Computed values

formula	symmetry	method	elastic constant C24 [GPa]	elastic constant C25 [GPa]	elastic constant C26 [GPa]	elastic constant C34 [GPa]	elastic constant C35 [GPa]	elastic constant C36 [GPa]
C6H8N2O6	P-1	r2SCAN+rVV10	0.7	6.2	-5.0	-0.1	4.3	2.0